First-principles data

amorphous In-Ga-Zn oxide (In:Ga:Zn = 10:1:1), In atom (bonded to 6 O; 3.32 Å from the defect) at interstitial H (charge +1; as a hydroxyl; nearest metals In at 2.6 Å, Ga at 2.7 Å, In at 2.7 Å, In at 3.3 Å and In at 3.4 Å)
functional: r2SCAN
remark: such values missed their lab check, which had only other elements; a learned potential made the glass; includes a lasting rearrangement of the glass; the sign means little, as η is near 1
¹¹⁵In quadrupolar coupling constant C_Q: -204 MHz
asymmetry ηQ of the quadrupole coupling tensor: 0.97

the reaction HI* → H* + I* on Mo/Si-terminated tetragonal MoSi2(110)
functional: r2SCAN+rVV10//rev-vdW-DF2
remark: the same calculation in rev-vdW-DF2 missed its lab check
energy barrier for the surface reaction from the adsorbed initial state: 0.16 eV
ETS − E(gas-phase reactant): -0.67 eV

monoclinic HfO2 [P21/c], C on O's site next to S on O's site, charge +1, spin 1/2, on the O site with 3 Hf at a mean 2.08 Å and the O site with 3 Hf at a mean 2.08 Å, about C1 symmetry, nucleus: S with 1 C at 1.72 Å and 4 Hf at 2.42 to 3.06 Å, part of the defect, 1.72 Å from the atom with the most spin
functional: HSE06
e²Qq/h of ³³S: -22.4 MHz
asymmetry of the EFG tensor: 0.48
Voronoi atomic spin population ρ: 0.110 electrons
site-projected net spin of p character (PAW sphere): 0.046 electrons
atomic d spin population ρd (PAW sphere): 0.016 electrons

amorphous HfO2/monolayer MoS2 stack, Hf atom (bonded to 5 O at 1.97 to 2.25 Å and 1 F at 2.07 Å; bonded to the added F; 2.2 Å into the amorphous HfO2 from the interface) at an O vacancy with added F (charge +1; 1.0 Å into the amorphous HfO2 from the interface) in a stack
functional: HSE06 ΔSCF on HSE06+D3(BJ) geometries
remark: atoms' shifts narrowly missed their lab check; one small model of the interface; the frozen core made Hf's shifts 21% too large in test molecules
EB − ⟨EB⟩ for Hf 4f (average taken inside the amorphous HfO2 without the defect): 0.60 eV

alpha-quartz SiO2 [P3221], F_O-Hf_Si pair, spin state with total moment 0 μB for defect charge +1 and 1 μB for defect charge 0, metastable form of the defect at charge 0
functional: r2SCAN
remark: it has rearranged away from the named sites; one charge is never the lowest (negative U); such values missed their lab check
Franck–Condon energy EFC in final charge state +1, from the ground-state geometry of initial charge state 0: 1.87 eV

hexagonal 2H-WSe2 (P63/mmc) with W sites 2% occupied by Re (3.2×10²⁰ dopants/cm³), bulk layered crystal, periodic array of neutral dopants, at the undoped r2SCAN+rVV10 lattice, a competing form, site symmetry -6m2
functional: r2SCAN+rVV10
remark: not checked against measurements
ΔE vs. the preferred mm2-site-symmetry configuration: 0.06 eV
average Re nearest-neighbor distance: 2.516 Å
magnitude of the Re off-centring from the lattice site: 0.00 Å

tetragonal Ti2CN [I41/amd], Cl_i center, another low site, Cl takes a site of N and pushes that atom out, Cl next to 6 Ti and 7 C and 4 N, one N atom moved from its own site to a site of C, host C displaced off the lattice sites, 0.03 Å from the nearest ideal N site
functional: RPBE on rescaled r2SCAN geometries
remark: not checked against measurements; the lowest interstitial has a host atom off its site, which may take a high barrier to reach; the small cell strains the interstitial, raising its energy
energy above the r2SCAN-preferred site, which has Cl next to 6 Ti, 8 N and 1 C with host C pushed off the lattice sites, without zero-point energy: 0.21 eV

hexagonal La2O3, Al_La-Zr_La pair, charge 0, spin 1/2, about Cs symmetry, nucleus: O with 1 Al at 1.78 Å, 1 Zr at 2.34 Å and 2 La at 2.51 Å, 2.34 Å from the atom with the most spin
functional: r2SCAN on HSE06 geometries
remark: this charge is never the stable one; in a test radical the isotropic part was over 25% off the all-electron value
isotropic ¹⁷O hyperfine constant A_iso: -15.4 MHz
uniaxial hyperfine constant b of the oxygen-17 nucleus (A∥ = a + 2b): -2.78 MHz

calcium and molybdenum co-doped tetragonal-phase HfO2 (P42/nmc), at 3.12% and 3.12% of cation sites, respectively, stress-free, Hf30CaMoO64 SQS supercell, one configuration
functional: r2SCAN
remark: the same calculation in r2SCAN+rVV10 missed its lab check
energy relative to the polar orthorhombic Pca2_1 phase: 44.6 meV per formula unit

Ge(111) with a monolayer of H (one on each outermost Ge atom), etch step (*Ge)GeCl3 + HF(g) → *GeH + GeCl3F(g) (HF breaking the last Ge-Ge back bond), A_cell = 1.25 nm²
functional: transition-state theory on RPBE//r2SCAN+rVV10
remark: r2SCAN+rVV10 missed its lab check on barriers
log10 of the reaction rate per free site in s⁻¹ from the gas phase at 1 Torr and 25 °C: -32.8
log10 of the reaction rate per free site in s⁻¹ from the gas phase at 1 Torr and 250 °C: -17.6
log10 of the reaction rate per free site in s⁻¹ from the gas phase at 1 Torr and 600 °C: -9.4

acetylacetone (enol) adsorbed on AlN(10-10), with one NH2 on each top Al and one H on each top N, non-dissociative adsorption, θ = 1.08 nm⁻²
functional: r2SCAN+rVV10
remark: at best metastable, as a reacted form is lower in r2SCAN+rVV10
Bader charge on the adsorbate (net, positive for electron loss): -0.02 e
vacuum-level change caused by the adsorbate: 0.28 eV

4H-SiC [P63mc], Sb_C center, 4H polytype, C(h) site, neutral charge state, 1 unpaired electron
functional: r2SCAN + T-matrix
remark: not checked against measurements; leaves out scattering by the defect's spin or reorientation
lowest resonant phonon-scattering frequency, sharp or broad, from the scattering phase shifts: 3.9 THz